Q: What does HSE06 hybrid DFT give for a La–Si defect pair (La_Hf–Si_Hf) in ferroelectric orthorhombic hafnium dioxide (remark: some electrons of La_Hf–Si_Hf(-3) may be the host's own)?
A: The total magnetic moment in charge state -3 is 0 Bohr magnetons.

Q: What does r2SCAN meta-GGA give for Rh as a dilute alloying solute in Mn7Pd9 (space group #139) (remark: it replaces Pd; with a chemical potential of -0.35 eV for the replaced atom)?
A: The solution energy E_sol (elemental solute reference) is 0.11 eV.

Q: What does r2SCAN meta-GGA give for the F3K2O2V (0 0 1) surface (space group #62) (top layer K, then F, from the bulk band edges)?
A: The ionisation energy is 5.50 eV.

Task: estimate the HSE06 hybrid DFT result for Sc on Hf's site next to Sc on Hf's site in HfZrO4 (space group Pc) (an ordered alloy).
Answer: transition level (0/2-) above E_v 1.34 eV and transition level (0/2-) below E_c 4.25 eV

Q: What does r2SCAN with HSE06 band edges give for a W antisite on the Sr site in N4Sr3W (space group #31) (Wyckoff position 4b at (0.24, 0.33, 0.5))?
A: The transition level (4+/3+) above E_v is 1.18 eV, the transition level (4+/3+) below E_c is 1.95 eV, the triple donor level (3+/2+) above E_v is 1.38 eV, the triple donor level (3+/2+) below E_c is 1.75 eV, the double donor level (2+/+) above E_v is 2.17 eV and the double donor level (2+/+) below E_c is 0.96 eV.

Q: What does r2SCAN meta-GGA give for the C15 CaNi2 (1 1 0) surface (space group #227) (top layer CaNi, then Ni and, on the other side, top layer Ni, then CaNi)?
A: The surface energy averaged over both terminations is 1.42 J/m² and the mean direction-averaged surface stress (tensile positive) is 0.5 N/m.

Task: estimate the r2SCAN meta-GGA result for the BeMgSe2 (1 1 0) surface (space group #122) (top layer Se, then MgBe, from the bulk band edges).
Answer: electron affinity χ 2.96 eV

Q: What does r2SCAN with HSE06 band edges give for substitutional C on the P site in ordered Rb0.5Na0.5ZnP (space group #164)?
A: The no. of unpaired electrons for defect charge 0 is 1 and the no. of unpaired electrons for defect charge -1 is 0.00.